Relaxed structures from a DFT study of W on Hf's site next to Y on Hf's site in HfO2 (P21/c)

They can include metastable forms and reference structures, such as a clean host or a free molecule. Learned potentials proposed many of the starting structures, and made any amorphous part.

A periodic cell (Hf46O96WY, charge +1), relaxed in HSE06:
144
Lattice="-4.2463 10.3485 -5.2284 4.2463 10.3485 5.2284 11.134 -5.1742 -5.2284" pbc="T T T"
Hf 7.771 7.572 -8.969
O 6.283 6.399 -7.919
O 6.693 9.068 -7.731
O 6.699 4.044 -7.621
O 3.401 6.867 -7.065
O 8.522 1.739 -7.027
O 8.461 6.794 -6.979
Hf -0.013 7.977 -6.76
Hf 5.082 7.994 -6.777
Hf 5.107 2.806 -6.735
Hf 7.341 0.226 -6.308
Hf 2.209 5.386 -6.315
W 7.351 5.438 -6.345
Hf 2.196 10.557 -6.32
Hf 7.347 10.558 -6.323
O 8.832 4.359 -6.172
O 9.06 -0.865 -6.039
O 3.909 4.27 -6.005
O 9.04 9.425 -6.007
O -1.204 9.472 -6.022
O 3.919 9.468 -6.03
O 5.778 6.428 -5.487
O 10.939 6.569 -5.373
O 10.894 -3.835 -5.328
O 5.764 1.349 -5.338
O 10.883 1.308 -5.348
O 0.647 6.504 -5.335
O 0.637 11.677 -5.338
O 5.779 11.664 -5.343
O 10.901 11.676 -5.349
O 6.286 3.895 -5.138
O 1.117 9.014 -5.129
O 6.218 8.986 -5.12
O 7.901 6.023 -4.578
O 8.063 0.841 -4.415
O 2.98 6.072 -4.448
O -2.173 11.236 -4.412
O 2.951 11.221 -4.429
O 8.09 11.222 -4.436
Hf 9.793 -0.21 -4.15
Hf -0.448 10.142 -4.15
Hf 9.788 15.311 -4.155
Hf 4.667 4.944 -4.144
Y 9.792 5.007 -4.103
Hf 4.666 10.146 -4.146
Hf 9.806 10.147 -4.138
Hf 6.905 2.367 -3.682
Hf 12.008 2.383 -3.707
Hf 1.784 7.558 -3.713
Hf 6.881 7.59 -3.688
Hf 12.048 7.558 -3.692
Hf 1.779 12.716 -3.705
Hf 6.907 12.722 -3.7
Hf 12.055 12.709 -3.708
O 8.632 -1.737 -3.429
O 8.599 3.368 -3.392
O 3.486 3.472 -3.402
O -1.63 8.641 -3.413
O 3.492 8.645 -3.413
O 8.625 8.613 -3.427
O -1.653 13.795 -3.374
O 3.482 13.82 -3.406
O 8.657 13.805 -3.401
O 5.334 6.442 -2.771
O 5.309 1.245 -2.719
O 10.461 1.234 -2.729
O 0.186 6.462 -2.719
O 10.519 6.509 -2.651
O 0.184 11.615 -2.729
O 5.335 11.607 -2.731
O 10.468 11.655 -2.733
O 5.322 16.776 -2.721
O 5.81 -1.266 -2.512
O 0.685 3.939 -2.507
O 5.798 3.916 -2.503
O 0.685 9.107 -2.534
O 5.809 9.091 -2.499
O 10.924 9.136 -2.505
O 0.676 14.27 -2.491
O 5.809 14.262 -2.495
O 10.979 3.875 -2.444
O 7.681 6.839 -1.874
O 2.511 1.709 -1.81
O 7.626 1.691 -1.794
O 12.789 1.675 -1.832
O 2.52 6.877 -1.831
O 12.819 6.87 -1.817
O 2.517 12.058 -1.822
O 7.653 12.056 -1.817
O 2.523 17.234 -1.823
Hf -0.866 7.951 -1.562
Hf -0.889 2.808 -1.535
Hf 4.232 2.796 -1.523
Hf 9.354 2.788 -1.531
Hf 4.225 7.979 -1.526
Hf 9.378 7.975 -1.524
Hf -0.833 13.184 -1.508
Hf 4.232 13.15 -1.527
Hf 1.333 0.214 -1.08
Hf 1.34 5.394 -1.084
Hf 6.468 5.384 -1.095
Hf 11.592 5.389 -1.085
Hf 1.333 10.562 -1.092
Hf 6.46 10.568 -1.081
Hf 1.344 15.75 -1.092
O 3.036 4.28 -0.779
O 8.178 4.291 -0.797
O 13.315 4.291 -0.789
O 3.048 9.469 -0.797
O 8.165 9.463 -0.8
O 3.05 14.648 -0.789
O 4.886 6.496 -0.134
O 10.015 6.505 -0.093
O 4.884 11.68 -0.112
O 0.207 8.975 0.017
O 0.244 3.837 0.109
O 5.36 3.843 0.118
O 10.493 3.844 0.136
O 5.36 9.016 0.118
O 10.491 9.021 0.106
O 0.248 14.222 0.114
O 5.365 14.193 0.117
O 0.237 19.365 0.158
O 2.075 6.054 0.793
O 7.21 6.067 0.775
O 12.343 6.055 0.796
O 2.066 11.211 0.803
O 7.206 11.234 0.794
O 2.087 16.417 0.797
Hf 3.783 4.959 1.083
Hf 8.921 4.956 1.088
Hf 3.787 10.132 1.093
Hf 8.915 10.134 1.084
Hf 3.807 15.31 1.083
Hf 6.022 7.547 1.52
Hf 11.132 7.543 1.521
Hf 6.018 12.719 1.529
O 2.598 8.635 1.814
O 7.73 8.648 1.822
O 2.617 13.826 1.816
O 4.456 6.427 2.488
O 4.452 11.609 2.502
O 4.914 9.092 2.743
Hf 3.346 7.968 3.696

A periodic cell (Hf46O96WY, net moment 1 μB), relaxed in HSE06:
144
Lattice="-4.2463 10.3485 -5.2284 4.2463 10.3485 5.2284 11.134 -5.1742 -5.2284" pbc="T T T"
Hf 7.774 7.551 -8.948
O 6.257 6.394 -7.909
O 6.731 3.956 -7.697
O 6.686 9.073 -7.727
O 8.537 1.686 -7.055
O 3.393 6.874 -7.052
O 8.469 6.831 -7.019
Hf -0.013 7.975 -6.761
Hf 5.094 7.981 -6.762
Hf 5.132 2.824 -6.748
Hf 7.341 0.219 -6.312
Hf 2.209 5.386 -6.31
W 7.346 5.431 -6.317
Hf 2.199 10.556 -6.317
Hf 7.343 10.561 -6.321
O 8.875 4.284 -6.149
O 9.053 -0.886 -6.024
O 3.912 4.279 -6.011
O 9.04 9.437 -6.012
O -1.197 9.477 -6.035
O 3.919 9.464 -6.024
O 5.755 6.465 -5.414
O 10.954 6.569 -5.374
O 10.897 -3.84 -5.325
O 5.769 1.348 -5.343
O 10.875 1.315 -5.344
O 0.642 6.505 -5.337
O 0.638 11.679 -5.341
O 5.774 11.668 -5.34
O 10.895 11.682 -5.346
O 6.274 3.885 -5.138
O 1.116 9.012 -5.125
O 6.226 9.004 -5.116
O 7.94 6.067 -4.563
O 8.067 0.845 -4.419
O 2.966 6.062 -4.435
O -2.167 11.229 -4.424
O 2.949 11.22 -4.425
O 8.088 11.228 -4.437
Hf 4.675 4.957 -4.151
Hf 9.796 -0.217 -4.145
Y 9.793 4.999 -4.123
Hf -0.45 10.136 -4.149
Hf 4.665 10.144 -4.142
Hf 9.804 10.142 -4.136
Hf 9.81 15.301 -4.139
Hf 6.905 2.367 -3.686
Hf 12.008 2.384 -3.706
Hf 1.774 7.553 -3.703
Hf 6.879 7.579 -3.699
Hf 12.047 7.555 -3.692
Hf 1.772 12.718 -3.702
Hf 6.907 12.722 -3.695
Hf 12.037 12.721 -3.702
O 8.627 -1.734 -3.417
O 8.593 3.373 -3.379
O 3.489 3.47 -3.408
O -1.621 8.623 -3.434
O 3.49 8.641 -3.412
O 8.621 8.626 -3.417
O -1.65 13.798 -3.392
O 3.48 13.82 -3.407
O 8.638 13.816 -3.401
O 5.311 1.247 -2.722
O 10.459 1.235 -2.726
O 0.193 6.448 -2.721
O 5.329 6.442 -2.748
O 10.52 6.506 -2.651
O 0.188 11.61 -2.734
O 5.333 11.61 -2.729
O 10.456 11.632 -2.732
O 5.322 16.775 -2.721
O 5.808 -1.264 -2.509
O 0.685 3.931 -2.501
O 5.8 3.919 -2.504
O 0.679 9.105 -2.528
O 5.803 9.099 -2.497
O 10.93 9.123 -2.502
O 0.67 14.264 -2.491
O 5.803 14.264 -2.491
O 10.98 3.872 -2.439
O 7.676 6.845 -1.864
O 2.514 1.715 -1.811
O 7.626 1.687 -1.794
O 12.789 1.679 -1.83
O 2.517 6.885 -1.821
O 12.824 6.861 -1.818
O 2.52 12.056 -1.824
O 7.658 12.06 -1.817
O 2.521 17.232 -1.823
Hf -0.886 2.805 -1.526
Hf 4.231 2.802 -1.527
Hf 9.353 2.791 -1.529
Hf -0.901 7.978 -1.545
Hf 4.228 7.98 -1.526
Hf 9.378 7.971 -1.526
Hf -0.865 13.167 -1.513
Hf 4.23 13.151 -1.526
Hf 1.335 0.213 -1.085
Hf 1.329 5.399 -1.084
Hf 6.465 5.387 -1.093
Hf 11.598 5.387 -1.081
Hf 1.333 10.56 -1.091
Hf 6.467 10.573 -1.084
Hf 1.337 15.745 -1.086
O 3.039 4.292 -0.789
O 8.174 4.291 -0.792
O 13.314 4.285 -0.783
O 3.058 9.477 -0.8
O 8.169 9.466 -0.799
O 3.046 14.644 -0.792
O 4.887 6.5 -0.125
O 10.017 6.5 -0.092
O 4.889 11.683 -0.112
O 0.245 8.975 0.03
O 0.242 3.84 0.115
O 5.36 3.844 0.117
O 10.489 3.844 0.139
O 5.366 9.016 0.116
O 10.489 9.014 0.11
O 0.24 14.22 0.118
O 5.361 14.195 0.12
O 0.245 19.366 0.124
O 2.072 6.055 0.795
O 7.21 6.065 0.779
O 12.349 6.052 0.802
O 2.077 11.216 0.803
O 7.205 11.231 0.798
O 2.082 16.408 0.789
Hf 3.781 4.958 1.084
Hf 8.921 4.956 1.09
Hf 3.792 10.133 1.09
Hf 8.919 10.133 1.082
Hf 3.797 15.316 1.088
Hf 6.02 7.546 1.521
Hf 11.14 7.538 1.525
Hf 6.021 12.724 1.529
O 2.604 8.636 1.812
O 7.733 8.643 1.817
O 2.617 13.825 1.823
O 4.454 6.426 2.491
O 4.456 11.606 2.503
O 4.921 9.091 2.732
Hf 3.348 7.971 3.695

A periodic cell (Hf46O96WY, charge -1, net moment 2 μB), relaxed in HSE06:
144
Lattice="-4.2463 10.3485 -5.2284 4.2463 10.3485 5.2284 11.134 -5.1742 -5.2284" pbc="T T T"
Hf 7.793 7.525 -8.907
O 6.221 6.396 -7.906
O 6.695 3.914 -7.752
O 6.685 9.078 -7.723
O 8.531 1.686 -7.059
O 8.528 6.875 -7.052
O 3.384 6.882 -7.043
Hf 5.129 2.821 -6.76
Hf -0.015 7.972 -6.76
Hf 5.111 7.968 -6.75
Hf 7.344 0.219 -6.315
Hf 2.21 5.387 -6.308
W 7.3 5.394 -6.301
Hf 2.203 10.553 -6.315
Hf 7.344 10.565 -6.321
O 8.954 4.29 -6.15
O 9.055 -0.889 -6.022
O 3.91 4.281 -6.014
O -1.19 9.479 -6.044
O 3.923 9.463 -6.022
O 9.057 9.473 -6.021
O 5.682 6.499 -5.352
O 10.975 6.576 -5.374
O 10.901 -3.847 -5.319
O 5.766 1.335 -5.349
O 10.872 1.32 -5.34
O 0.637 6.505 -5.341
O 0.642 11.681 -5.346
O 5.768 11.672 -5.341
O 10.896 11.69 -5.345
O 6.261 3.859 -5.14
O 1.117 9.01 -5.124
O 6.24 9.021 -5.117
O 7.965 6.11 -4.558
O 8.069 0.844 -4.421
O 2.944 6.042 -4.419
O -2.158 11.222 -4.44
O 2.949 11.218 -4.424
O 8.086 11.236 -4.438
Hf 4.677 4.966 -4.153
Hf 9.803 -0.225 -4.14
Y 9.788 5.005 -4.144
Hf -0.449 10.132 -4.147
Hf 4.666 10.139 -4.144
Hf 9.802 10.14 -4.137
Hf 9.813 15.297 -4.136
Hf 6.905 2.363 -3.691
Hf 12.009 2.387 -3.708
Hf 1.767 7.548 -3.697
Hf 6.879 7.564 -3.714
Hf 12.049 7.558 -3.694
Hf 1.769 12.721 -3.701
Hf 6.9 12.722 -3.699
Hf 12.031 12.726 -3.704
O -1.613 8.608 -3.452
O 8.622 -1.731 -3.414
O 8.587 3.378 -3.377
O 3.491 3.461 -3.413
O 3.49 8.633 -3.415
O 8.616 8.643 -3.41
O -1.641 13.812 -3.419
O 3.483 13.819 -3.409
O 8.608 13.823 -3.404
O 5.313 1.247 -2.725
O 10.459 1.238 -2.726
O 0.2 6.434 -2.724
O 5.326 6.437 -2.726
O 10.523 6.509 -2.654
O 0.207 11.605 -2.743
O 5.327 11.611 -2.73
O 10.449 11.619 -2.733
O 5.32 16.775 -2.723
O 5.805 -1.263 -2.507
O 0.688 3.923 -2.495
O 5.801 3.92 -2.507
O 0.681 9.103 -2.527
O 5.796 9.105 -2.496
O 10.936 9.118 -2.497
O 0.674 14.265 -2.5
O 5.8 14.267 -2.49
O 10.977 3.875 -2.44
O 7.672 6.851 -1.859
O 2.517 1.717 -1.812
O 7.627 1.685 -1.794
O 12.786 1.692 -1.828
O 2.513 6.892 -1.812
O 12.828 6.86 -1.814
O 2.526 12.058 -1.824
O 7.651 12.057 -1.819
O 2.518 17.229 -1.821
Hf -0.878 2.802 -1.514
Hf 4.232 2.805 -1.53
Hf 9.353 2.796 -1.534
Hf -0.913 8.003 -1.534
Hf 4.23 7.98 -1.527
Hf 9.376 7.972 -1.531
Hf -0.904 13.146 -1.526
Hf 4.229 13.152 -1.526
Hf 1.337 0.213 -1.086
Hf 1.323 5.399 -1.08
Hf 6.464 5.391 -1.095
Hf 11.597 5.389 -1.083
Hf 1.334 10.562 -1.091
Hf 6.465 10.57 -1.086
Hf 1.327 15.734 -1.084
O 3.048 4.305 -0.801
O 8.172 4.293 -0.793
O 13.313 4.286 -0.785
O 3.068 9.486 -0.805
O 8.168 9.465 -0.797
O 3.045 14.643 -0.794
O 4.89 6.506 -0.118
O 10.014 6.499 -0.095
O 4.893 11.683 -0.112
O 0.282 8.977 0.042
O 0.245 3.838 0.122
O 5.363 3.846 0.111
O 10.484 3.846 0.136
O 5.37 9.015 0.116
O 10.488 9.01 0.112
O 0.242 14.226 0.129
O 5.358 14.193 0.121
O 0.251 19.368 0.106
O 2.074 6.058 0.795
O 7.208 6.062 0.782
O 12.343 6.051 0.804
O 2.09 11.223 0.803
O 7.204 11.226 0.8
O 2.078 16.397 0.791
Hf 3.786 4.961 1.083
Hf 8.921 4.958 1.088
Hf 3.796 10.134 1.088
Hf 8.92 10.131 1.081
Hf 3.794 15.316 1.091
Hf 6.02 7.546 1.525
Hf 11.146 7.538 1.529
Hf 6.023 12.726 1.531
O 2.611 8.637 1.81
O 7.735 8.637 1.814
O 2.623 13.822 1.829
O 4.451 6.428 2.494
O 4.459 11.603 2.506
O 4.927 9.091 2.726
Hf 3.35 7.974 3.693

A periodic cell (Hf46O96WY, charge +1), relaxed in DD-r2SCAN (22% exact exchange):
144
Lattice="-4.2408 10.328 -5.2028 4.2408 10.328 5.2028 11.0645 -5.164 -5.2028" pbc="T T T"
Hf 7.707 7.557 -8.922
O 6.223 6.38 -7.87
O 6.645 9.05 -7.695
O 6.655 4.032 -7.592
O 8.444 1.757 -6.969
O 3.349 6.876 -7.007
O 8.388 6.798 -6.927
Hf 5.064 2.794 -6.703
Hf -0.03 7.957 -6.725
Hf 5.04 7.975 -6.74
Hf 7.286 0.22 -6.275
Hf 2.178 5.371 -6.283
W 7.294 5.421 -6.313
Hf 2.166 10.533 -6.288
Hf 7.29 10.533 -6.289
O 8.789 4.368 -6.159
O 9.015 -0.842 -6.027
O 3.89 4.284 -5.995
O 8.991 9.424 -5.993
O -1.201 9.473 -6.01
O 3.899 9.473 -6.02
O 5.727 6.421 -5.448
O 10.819 -3.827 -5.294
O 10.808 1.308 -5.314
O 5.715 1.35 -5.304
O 0.622 6.493 -5.303
O 10.866 6.558 -5.341
O 5.729 11.644 -5.309
O 0.612 11.656 -5.306
O 10.825 11.654 -5.315
O 6.252 3.888 -5.122
O 1.103 8.993 -5.107
O 6.181 8.968 -5.098
O 7.835 5.989 -4.539
O 7.993 0.81 -4.369
O 2.936 6.036 -4.404
O -2.189 11.191 -4.371
O 2.909 11.175 -4.386
O 8.022 11.177 -4.392
Hf 9.736 -0.208 -4.127
Hf 4.635 4.939 -4.123
Y 9.734 4.999 -4.079
Hf -0.457 10.123 -4.127
Hf 4.633 10.129 -4.122
Hf 9.748 10.127 -4.115
Hf 9.731 15.282 -4.133
Hf 6.86 2.365 -3.664
Hf 11.938 2.38 -3.687
Hf 1.762 7.545 -3.693
Hf 11.977 7.545 -3.672
Hf 6.837 7.574 -3.673
Hf 1.758 12.693 -3.686
Hf 6.861 12.699 -3.68
Hf 11.982 12.687 -3.686
O 8.599 -1.761 -3.431
O 8.568 3.33 -3.399
O 3.476 3.441 -3.406
O -1.619 8.602 -3.412
O 3.481 8.605 -3.415
O 8.589 8.571 -3.429
O -1.642 13.749 -3.373
O 3.47 13.77 -3.408
O 8.621 13.754 -3.402
O 5.27 1.239 -2.699
O 10.397 1.226 -2.707
O 0.171 6.444 -2.699
O 5.294 6.426 -2.749
O 0.17 11.588 -2.71
O 5.294 11.581 -2.711
O 10.403 11.625 -2.711
O 5.282 16.739 -2.701
O 10.457 6.494 -2.629
O 5.781 -1.262 -2.502
O 0.682 3.932 -2.499
O 5.771 3.91 -2.498
O 0.679 9.09 -2.523
O 5.78 9.075 -2.491
O 10.872 9.116 -2.496
O 0.672 14.241 -2.483
O 5.78 14.235 -2.487
O 10.927 3.867 -2.433
O 2.48 1.726 -1.781
O 7.566 1.714 -1.763
O 12.708 1.69 -1.802
O 7.624 6.844 -1.847
O 2.487 6.885 -1.801
O 12.737 6.878 -1.785
O 2.485 12.055 -1.793
O 7.595 12.053 -1.787
O 2.49 17.221 -1.793
Hf -0.885 2.798 -1.524
Hf 4.209 2.786 -1.515
Hf 9.307 2.777 -1.521
Hf -0.866 7.932 -1.548
Hf 4.202 7.959 -1.518
Hf 9.329 7.955 -1.514
Hf 4.208 13.12 -1.518
Hf -0.833 13.153 -1.5
Hf 1.322 0.209 -1.074
Hf 1.329 5.38 -1.078
Hf 6.431 5.369 -1.089
Hf 11.532 5.374 -1.078
Hf 1.322 10.538 -1.085
Hf 6.422 10.543 -1.074
Hf 1.333 15.714 -1.084
O 3.035 4.293 -0.794
O 8.153 4.304 -0.814
O 13.263 4.302 -0.802
O 3.048 9.472 -0.812
O 8.138 9.466 -0.814
O 3.048 14.64 -0.803
O 4.856 6.485 -0.125
O 9.96 6.494 -0.086
O 4.853 11.659 -0.104
O 0.217 8.955 0.017
O 0.251 3.827 0.105
O 5.342 3.832 0.112
O 10.449 3.833 0.132
O 5.342 8.995 0.113
O 10.447 8.999 0.102
O 0.254 14.191 0.111
O 5.346 14.162 0.112
O 0.244 19.323 0.151
O 2.053 6.02 0.809
O 7.163 6.033 0.791
O 12.27 6.018 0.816
O 2.043 11.166 0.821
O 7.158 11.189 0.81
O 2.063 16.362 0.815
Hf 8.883 4.949 1.084
Hf 3.77 4.952 1.079
Hf 3.773 10.114 1.09
Hf 8.877 10.116 1.08
Hf 3.792 15.282 1.08
Hf 5.995 7.535 1.514
Hf 11.081 7.53 1.515
Hf 5.991 12.697 1.522
O 2.607 8.595 1.788
O 7.713 8.609 1.795
O 2.627 13.775 1.789
O 4.435 6.411 2.484
O 4.432 11.582 2.498
O 4.906 9.074 2.725
Hf 3.343 7.947 3.68

A periodic cell (Hf46O96WY, net moment 1 μB), relaxed in DD-r2SCAN (22% exact exchange):
144
Lattice="-4.2408 10.328 -5.2028 4.2408 10.328 5.2028 11.0645 -5.164 -5.2028" pbc="T T T"
Hf 7.71 7.539 -8.903
O 6.198 6.38 -7.865
O 6.684 3.951 -7.662
O 6.639 9.056 -7.693
O 8.461 1.702 -7.001
O 8.397 6.834 -6.969
O 3.342 6.883 -6.998
Hf 5.088 2.813 -6.715
Hf -0.03 7.956 -6.726
Hf 5.052 7.963 -6.728
Hf 7.286 0.214 -6.28
Hf 2.179 5.372 -6.279
W 7.289 5.417 -6.284
Hf 2.169 10.531 -6.286
Hf 7.287 10.536 -6.289
O 8.833 4.293 -6.136
O 9.007 -0.863 -6.013
O 3.891 4.292 -6
O 8.992 9.436 -5.999
O -1.192 9.478 -6.023
O 3.9 9.469 -6.014
O 5.702 6.459 -5.378
O 10.823 -3.831 -5.293
O 5.719 1.347 -5.311
O 10.801 1.314 -5.311
O 0.618 6.494 -5.306
O 10.881 6.559 -5.343
O 5.724 11.647 -5.307
O 0.614 11.658 -5.31
O 10.821 11.659 -5.314
O 6.236 3.875 -5.118
O 1.103 8.992 -5.104
O 6.189 8.986 -5.095
O 7.866 6.026 -4.52
O 7.997 0.817 -4.375
O 2.923 6.027 -4.393
O -2.183 11.186 -4.385
O 2.907 11.175 -4.383
O 8.022 11.184 -4.395
Hf 9.738 -0.214 -4.123
Hf 4.642 4.95 -4.129
Y 9.736 4.99 -4.1
Hf -0.458 10.118 -4.127
Hf 4.632 10.127 -4.121
Hf 9.746 10.123 -4.114
Hf 9.753 15.273 -4.118
Hf 6.859 2.365 -3.669
Hf 11.939 2.381 -3.688
Hf 1.753 7.541 -3.685
Hf 11.976 7.543 -3.674
Hf 6.832 7.566 -3.681
Hf 1.752 12.695 -3.684
Hf 6.863 12.7 -3.677
Hf 11.967 12.698 -3.683
O 8.592 -1.755 -3.42
O 8.561 3.336 -3.384
O 3.478 3.441 -3.41
O -1.608 8.584 -3.435
O 3.479 8.601 -3.414
O 8.585 8.584 -3.421
O -1.638 13.753 -3.393
O 3.47 13.77 -3.41
O 8.602 13.766 -3.402
O 5.272 1.241 -2.703
O 10.395 1.229 -2.705
O 0.179 6.431 -2.703
O 5.288 6.426 -2.727
O 0.175 11.584 -2.716
O 5.294 11.584 -2.71
O 10.391 11.605 -2.712
O 5.283 16.739 -2.703
O 10.458 6.491 -2.632
O 5.78 -1.26 -2.501
O 0.682 3.924 -2.493
O 5.772 3.913 -2.497
O 0.675 9.088 -2.519
O 5.774 9.083 -2.49
O 10.877 9.105 -2.494
O 0.667 14.237 -2.485
O 5.775 14.237 -2.484
O 10.927 3.865 -2.43
O 2.482 1.731 -1.784
O 7.566 1.71 -1.762
O 12.71 1.694 -1.802
O 2.486 6.892 -1.793
O 7.618 6.852 -1.836
O 12.743 6.869 -1.789
O 2.489 12.053 -1.796
O 7.601 12.057 -1.788
O 2.489 17.219 -1.795
Hf -0.882 2.796 -1.517
Hf 4.208 2.792 -1.519
Hf 9.306 2.781 -1.52
Hf -0.899 7.959 -1.535
Hf 4.205 7.96 -1.517
Hf 9.329 7.951 -1.518
Hf -0.864 13.136 -1.506
Hf 4.207 13.121 -1.517
Hf 1.325 0.208 -1.08
Hf 1.319 5.385 -1.078
Hf 6.429 5.373 -1.087
Hf 11.538 5.372 -1.074
Hf 1.323 10.536 -1.086
Hf 6.43 10.548 -1.078
Hf 1.327 15.709 -1.081
O 3.038 4.303 -0.803
O 8.149 4.305 -0.81
O 13.263 4.297 -0.797
O 3.057 9.48 -0.815
O 8.142 9.468 -0.814
O 3.045 14.636 -0.807
O 4.857 6.49 -0.118
O 9.962 6.489 -0.086
O 4.859 11.661 -0.106
O 0.256 8.954 0.028
O 0.249 3.83 0.11
O 5.342 3.834 0.111
O 10.446 3.834 0.134
O 5.348 8.996 0.111
O 10.445 8.992 0.105
O 0.247 14.19 0.113
O 5.342 14.164 0.114
O 0.252 19.325 0.12
O 2.051 6.022 0.809
O 7.163 6.031 0.795
O 12.276 6.017 0.819
O 2.055 11.172 0.818
O 7.159 11.187 0.813
O 2.061 16.354 0.804
Hf 8.883 4.949 1.085
Hf 3.768 4.951 1.079
Hf 3.779 10.115 1.085
Hf 8.881 10.116 1.078
Hf 3.784 15.288 1.084
Hf 5.995 7.534 1.515
Hf 11.09 7.526 1.518
Hf 5.995 12.702 1.522
O 2.613 8.597 1.786
O 7.717 8.604 1.79
O 2.626 13.775 1.795
O 4.434 6.41 2.485
O 4.436 11.579 2.497
O 4.913 9.074 2.714
Hf 3.345 7.951 3.678

A periodic cell (Hf46O96WY, charge -1, net moment 2 μB), relaxed in DD-r2SCAN (22% exact exchange):
144
Lattice="-4.2408 10.328 -5.2028 4.2408 10.328 5.2028 11.0645 -5.164 -5.2028" pbc="T T T"
Hf 7.728 7.514 -8.865
O 6.162 6.384 -7.866
O 6.644 3.908 -7.716
O 6.636 9.063 -7.69
O 8.455 1.703 -7.006
O 3.332 6.889 -6.99
O 8.455 6.881 -7.001
Hf 5.084 2.809 -6.725
Hf -0.032 7.954 -6.726
Hf 5.067 7.951 -6.717
Hf 7.289 0.215 -6.283
Hf 2.179 5.373 -6.277
W 7.245 5.382 -6.271
Hf 2.172 10.53 -6.284
Hf 7.289 10.54 -6.29
O 8.91 4.298 -6.136
O 9.009 -0.867 -6.01
O 3.887 4.293 -6.003
O -1.186 9.481 -6.032
O 3.901 9.466 -6.011
O 9.01 9.473 -6.009
O 10.827 -3.837 -5.288
O 5.715 1.333 -5.317
O 10.798 1.319 -5.308
O 0.612 6.495 -5.309
O 5.632 6.491 -5.322
O 10.903 6.566 -5.344
O 0.617 11.66 -5.314
O 5.718 11.651 -5.309
O 10.822 11.669 -5.313
O 6.219 3.845 -5.117
O 1.104 8.99 -5.103
O 6.201 9.001 -5.096
O 7.899 6.079 -4.517
O 8 0.819 -4.378
O 2.902 6.009 -4.379
O -2.174 11.18 -4.4
O 2.907 11.174 -4.382
O 8.019 11.193 -4.397
Hf 9.744 -0.22 -4.119
Hf 4.643 4.958 -4.131
Y 9.731 4.996 -4.121
Hf -0.457 10.115 -4.125
Hf 4.633 10.123 -4.122
Hf 9.744 10.123 -4.116
Hf 9.755 15.27 -4.114
Hf 6.857 2.361 -3.674
Hf 11.94 2.385 -3.689
Hf 1.747 7.536 -3.68
Hf 11.978 7.547 -3.676
Hf 6.833 7.553 -3.695
Hf 1.749 12.699 -3.683
Hf 6.854 12.699 -3.681
Hf 11.961 12.703 -3.685
O -1.601 8.571 -3.453
O 8.585 -1.749 -3.416
O 8.553 3.344 -3.38
O 3.48 3.433 -3.414
O 3.479 8.595 -3.417
O 8.578 8.607 -3.41
O -1.627 13.765 -3.42
O 3.472 13.77 -3.412
O 8.571 13.774 -3.406
O 5.273 1.242 -2.706
O 10.394 1.233 -2.706
O 0.186 6.419 -2.705
O 5.286 6.422 -2.708
O 0.192 11.58 -2.725
O 5.287 11.586 -2.711
O 10.385 11.592 -2.713
O 5.28 16.739 -2.704
O 10.46 6.495 -2.635
O 5.776 -1.258 -2.499
O 0.685 3.918 -2.487
O 5.773 3.915 -2.499
O 0.677 9.087 -2.519
O 5.766 9.088 -2.488
O 10.883 9.101 -2.49
O 0.672 14.239 -2.492
O 5.771 14.24 -2.483
O 10.924 3.868 -2.431
O 2.485 1.735 -1.785
O 7.567 1.707 -1.763
O 12.707 1.707 -1.801
O 2.482 6.899 -1.785
O 7.615 6.858 -1.83
O 12.747 6.868 -1.786
O 2.495 12.055 -1.797
O 7.594 12.052 -1.791
O 2.486 17.217 -1.792
Hf -0.875 2.793 -1.506
Hf 4.209 2.796 -1.521
Hf 9.304 2.786 -1.525
Hf -0.909 7.982 -1.525
Hf 4.206 7.961 -1.518
Hf 9.327 7.953 -1.522
Hf -0.9 13.118 -1.518
Hf 4.207 13.122 -1.517
Hf 1.326 0.21 -1.081
Hf 1.313 5.385 -1.075
Hf 6.427 5.377 -1.089
Hf 11.537 5.375 -1.077
Hf 1.324 10.538 -1.086
Hf 6.428 10.545 -1.08
Hf 1.317 15.7 -1.078
O 3.046 4.317 -0.815
O 8.146 4.306 -0.81
O 13.26 4.298 -0.799
O 3.066 9.489 -0.819
O 8.139 9.467 -0.809
O 3.044 14.636 -0.809
O 4.859 6.495 -0.112
O 9.958 6.489 -0.089
O 4.862 11.662 -0.106
O 0.292 8.956 0.038
O 0.251 3.829 0.117
O 5.344 3.836 0.106
O 10.44 3.836 0.131
O 5.351 8.995 0.111
O 10.444 8.989 0.106
O 0.248 14.196 0.123
O 5.339 14.162 0.115
O 0.256 19.328 0.102
O 2.053 6.026 0.809
O 7.161 6.029 0.798
O 12.27 6.017 0.819
O 2.068 11.179 0.819
O 7.156 11.182 0.816
O 2.056 16.344 0.807
Hf 3.773 4.955 1.078
Hf 8.883 4.951 1.084
Hf 3.782 10.117 1.083
Hf 8.882 10.114 1.077
Hf 3.78 15.288 1.087
Hf 5.993 7.534 1.518
Hf 11.094 7.526 1.521
Hf 5.997 12.703 1.523
O 2.619 8.599 1.783
O 7.718 8.599 1.787
O 2.632 13.773 1.801
O 4.431 6.413 2.488
O 4.438 11.578 2.499
O 4.918 9.075 2.708
Hf 3.347 7.955 3.677
